Calculated properties

zinc-blende BeO by MS-B86bl -> E − E(P42/mnm) -4.59 meV/atom